DFT results

We ran PET-OMat-S (machine-learned potential) on rhombohedral ordered Mg$_{0.25}$Hg$_{0.25}$Zn$_{0.5}$S (R3m, rhombohedral) and found that its formation energy is -0.77 eV/atom. When tetragonal CaTiIr$_2$Ge (I$\bar{4}$m2, tetragonal) is calculated with optPBE-vdW, the formation energy is -0.72 eV/atom.